We ran r2SCAN on AlBGa2N4 in R3m and found that its computed band gap is 3.34 eV.
When BiCa4IS2 in I4/mmm is calculated with LDA (VWN), the computed band gap is 0.98 eV.